gas-phase reaction SiCl3OCH(CH3)2 → SiCl3OC(CH3)2 + H
functional: RPBE//PBE0-D3(BJ)
remark: not checked against measurements
enthalpy of reaction at 298 K: 365.7 kJ/mol

gas-phase addition of Si2H6 to WO2Cl2 to form WO(SiH3O)(SiH3)Cl2
functional: ωB97M-V//ωB97X-D3(BJ)
remark: not checked against measurements
ΔH_rxn at 298 K: -76.1 kJ/mol
Gibbs free energy change for the reaction at 100 °C and 1 bar: -19.1 kJ/mol
Gibbs free energy change for the reaction at 200 °C and 1 bar: -3.0 kJ/mol
Gibbs free energy change for the reaction at 300 °C and 1 bar: 13.2 kJ/mol
Gibbs free energy change for the reaction at 400 °C and 1 bar: 29.2 kJ/mol

formation of NiHI(CO)3 from Ni(CO)3 and HI by gas-phase oxidative addition
functional: CCSD(T)//ωB97X-D3(BJ)
remark: the same calculation in ωB97M-V missed its lab check on transition metals' reaction enthalpies; a large T1 diagnostic; the path may end in a higher isomer of the product
ΔH_rxn at 298 K: -38.6 kJ/mol

gas-phase reaction MoO2(NMe2)2 → MoO2H(NMe2) + MeN=CH2
functional: ωB97M(2)//PBE0-D3(BJ)
remark: not checked against measurements
enthalpy of reaction at 298 K: 168.3 kJ/mol

gas-phase reaction ZrCl4 + H2O → ZrCl3(OH) + HCl
functional: ωB97M-V//PBE0-D3(BJ)
remark: not checked against measurements
enthalpy of reaction at 298 K: 8.6 kJ/mol
Gibbs free energy of reaction at 298 K and 1 bar: 4 kJ/mol
Gibbs free energy of reaction at 500 K and 1 bar: -1 kJ/mol
Gibbs free energy of reaction at 700 K and 1 bar: -6 kJ/mol

gas-phase reaction SiHMe3 + NH3 → SiMe3(NH2) + H2
functional: r2SCAN-D4//PBE0-D3(BJ)
enthalpy of reaction at 298 K: -47.1 kJ/mol

the gas-phase ligand exchange NbCl5 + SiH3N(CH3)2 → Nb(N(CH3)2)Cl4 + SiH3Cl
functional: PBE0-D3(BJ)//ωB97X-D3(BJ)
remark: not checked against measurements
ΔH_rxn at 298 K: -46.2 kJ/mol

gas-phase reaction SiCl3(CH2CH2CH3) + Si(CH3)(OSiH3)3 → SiCl2(CH3)(CH2CH2CH3) + SiCl(OSiH3)3, second reactant: a molecular model of a methyl; surface modeled: a low-k organosilicate
functional: PBE0-D3(BJ)//ωB97X-D3(BJ)
remark: not checked against measurements
ΔH_rxn at 298 K: -5.1 kJ/mol

gas-phase reaction Si(CH3)3(OC(CF3)(CHC(CF3)(O))) → Si(CH3)3(OC(CF3)(CHCO)) + CF3
functional: rev-vdW-DF2//PBE0-D3(BJ)
remark: not checked against measurements
enthalpy of reaction at 298 K: 318.9 kJ/mol

reaction Si(OCH3)4(g) + SiH4(g) → CH3OSi(OCH3)(SiH3)OCH3(g) + CH3OH(g)
functional: CCSD(T)//ωB97X-D3(BJ)
remark: not checked against measurements
ΔH_rxn at 298 K: 138.4 kJ/mol

the gas-phase reaction cyclo[CH(CH(CH3)2)CH2CH2CH(CH3)CH2CH2] → cyclo[CH(CH(CH3)2)CH2CH2CH(CH3)CHCH] + H2
functional: PBE0-D3(BJ)
remark: not checked against measurements
enthalpy of reaction at 298 K: 126.4 kJ/mol
ΔS_reaction (T = 298 K, P = 1 bar): 133 J/(mol K)

gas-phase reaction Sb(NEtMe)3 → Sb(NHMe)(NEtMe)2 + C2H4
functional: PBE0-D3(BJ)
remark: not checked against measurements
enthalpy of reaction at 298 K: 93.5 kJ/mol
entropy of reaction, ΔS_rxn (T = 298 K, P = 1 bar): 171 J/(mol K)